First-principles data

wurtz-stannite Ag2CdSiS4, Bi_Si, site fraction 1/4 by HSE06 hybrid DFT -> substitutional energy 2.9 eV
chalcopyrite silver indium disulfide [I-42d, no. 122], vanadium-on-indium substitution, site fraction 1/10 by HSE06 hybrid DFT -> substitutional energy -1.1 eV
Ag2CdGeS4 [Pmn21, no. 31], Ga_Ag, site fraction 1/8 by HSE06 hybrid DFT (remark: doubtful: it includes the strain energy of another functional's geometry) -> substitutional energy 0.7 eV
Al5N3O3 [Pmm2, no. 25], P_O (2-fold site), site fraction 1/12 by r2SCAN+D3(BJ) -> substitutional energy 6.1 eV
TiPtO4 [I41md, no. 109], P_O (next to 2 Pt and 1 Ti), site fraction 1/24 by SevenNet-0 (machine-learned potential) -> substitutional energy 3.1 eV
fergusonite lutetium orthotantalate [C2/c, no. 15], Pt_Ta, site fraction 1/4 by BEEF-vdW -> substitutional energy 10.2 eV
Zr6RhBi2 [P-62m], Ag substituting for Bi, 1 in 6 by GGA-PBEsol -> substitutional energy 1.6 eV
Ti2Ru3Ir3Al4 [Imm2, no. 44], Co_Ir (next to 6 Al, 4 Ir, 2 Ru and 2 Ti), site fraction 1/6 by r2SCAN+rVV10 -> substitutional energy 1.3 eV
RbGaBiH [P3m1, no. 156], Se_Bi, site fraction 1/9 by GGA-PBEsol (remark: doubtful) -> substitutional energy -0.7 eV
Ti4Al [C2/c], Sn substituting for Al, 1 in 6 by PET-OMat-S (machine-learned potential) -> substitutional energy -0.2 eV
CuAl2-type Ta2Ni, vanadium-on-nickel substitution, site fraction 1/8 by PET-OMat-S (machine-learned potential) -> substitutional energy 1.5 eV
geikielite (MgTiO3) [R-3], Pd substituting for Mg, 1 in 8 by MS1 (remark: doubtful: it includes the strain energy of another functional's geometry) -> substitutional energy 6.0 eV
tetragonal zircon BiVO4 [I41/amd], Re substituting for V, 1 in 6 by WC (remark: doubtful: it includes the strain energy of another functional's geometry) -> substitutional energy 5.1 eV
AgCuZnGeTe4 [I-4, no. 82], Cd_Zn, site fraction 1/5 by GGA-PBEsol -> substitutional energy 0.0 eV
TaMoN [P4/nmm, no. 129], B_N, site fraction 1/8 by r2SCAN+D3(BJ)+SOC (remark: doubtful) -> substitutional energy 1.8 eV
Ru3Sn7 [Im-3m, no. 229], Si_Sn (7-fold site), site fraction 1/28 by r2SCAN meta-GGA -> substitutional energy 0.1 eV
Ca5In [P4/mmm, no. 123], Pb_In, site fraction 1/4 by PET-OMat-S (machine-learned potential) -> substitutional energy -0.1 eV
Sc5Si3 [P63/mcm, no. 193], W_Sc (15-fold site), site fraction 1/30 by PET-OMAD-S (machine-learned potential) -> substitutional energy 1.7 eV
dicalcium stannate [Pbam, no. 55], vanadium-on-calcium substitution, site fraction 1/8 by TM (remark: doubtful: it includes the strain energy of another functional's geometry) -> substitutional energy 3.3 eV
Mg6PtGa2 [P31m, no. 157], Sn_Mg (13-fold site), site fraction 1/36 by r2SCAN meta-GGA (remark: doubtful) -> substitutional energy 0.4 eV
In6As5Sb [P-1, no. 2], Ge_As (site 2 of 3), site fraction 1/10 by GGA-PBEsol -> substitutional energy 0.6 eV
ZrInTe [P4/nmm, no. 129], P_Te, site fraction 1/8 by r2SCAN+SOC -> substitutional energy 0.3 eV
SnGe5C2 [Cm], Al substituting for C (next to 2 Ge and 2 Sn), 1 in 8 by PET-MAD-S 1.6 (machine-learned potential) -> substitutional energy 0.0 eV
ordered Cd0.4Zn0.6Te [Cm, no. 8], Ga_Cd (site 2 of 2), site fraction 1/6 by PET-OMat-S (machine-learned potential) -> substitutional energy 0.7 eV